According to rev-vdW-DF2, RuO4 on Al-terminated RuAl(100) with 14.9 preadsorbed Al atoms per nm² (1.07 nm² surface supercell) (remark: the surface itself rearranges; an adsorbed state may be short-lived; it may split as it lands; the layer is metastable) has a d_min(Ru–Al), adsorbate Ru to surface Al of 2.28 Å, a d_min(O–Al), adsorbate O to surface Al of 1.79 Å and a longest ruthenium-oxygen bond length in the adsorbate of 2.24 Å.